Compound; Functional; d(Nb–O) of the new bond in the first product [angstrom]; MBO of the newly formed Nb–O bond in product 1; Partial atomic charge (Hirshfeld) on Nb in product 1 [e]; Length of the newly formed H–F bond in the second product [angstrom]; Mayer bond order (MBO) of the newly formed H–F bond in the second product
reaction of Nb(OH)F₄ with H₂O to form Nb(OH)₂F₃ and HF in the gas phase; ωB97X-D3(BJ); 1.87; 1.05; 1.10; 0.93; 0.97